CaRuB [P4/nmm] by r2SCAN -> unit cell dimension a 3.988 angstrom, c-axis lattice parameter 8.058 angstrom
(100)-oriented MgK2GeSe4 surface [I-42m], film 11.9 angstroms in thickness by SCAN -> VBM depth below vacuum 6.0 eV
Cs2KI3, (11-20) film, about 10 Å thick ({110} on the underlying cubic axes), with Na for the outermost Cs by HSEsol -> computed band gap 3.9 eV
Zn4Ir2Ru2Sc3Mg [Cm] by PBEsol -> volume 15 Å3/atom
Zr5AlPb2 [I4/mcm], (101) surface, 9.9 Å film by HSEsol -> work function Φ 3.6 eV
CsMgTlTe2 [C2/m] by PET-MAD-S 1.6+D3(BJ) (machine-learned potential) -> lowest ω_opt(Γ) (< 0 if imaginary) 25.68 cm⁻¹
SnHf2Se4Te2 [P3m1], hafnium-site indium (next to 3 Se and 3 Te), on 1 of 8 sublattice sites by HSE06+D3(BJ) -> DOS near E_F (about ±0.4 eV) 0.137 states/eV per atom
HfTiMoNi [F-43m], (110) surface, 6.6 Å film by HSE06 -> computed band gap 0.0 eV